Simulation summary

We ran DFT (r2SCAN) on an O atom (bonded to 2 In, 1 Ga and 1 Zn; 3.69 Å from the defect) at an O vacancy holding one H (charge +1; as H on metal; the missing O was bonded to 1 In and 2 Ga; nearest metals Ga at 1.9 Å, Ga at 2.1 Å, In at 2.3 Å, Zn at 2.8 Å and Zn at 3.1 Å) in InGaZnO4 (amorphous) (remark: such values missed their lab check; a learned potential made the glass; includes a lasting rearrangement of the glass) and found that its ¹⁷O quadrupole coupling constant (C_Q) is 4.80 MHz and its asymmetry parameter of the nuclear quadrupole interaction is 0.44.